{"compound": "trigonal Ga8Te3Se3S2", "space_group": "P3m1", "system": "neutral V_Te (site 1 of 3), 48-atom host supercell", "method": "PBE0@PBE", "calculated largest gap near E_F [eV]": 1.504, "calculated energy gap between occupied and unoccupied states [eV]": 1.504}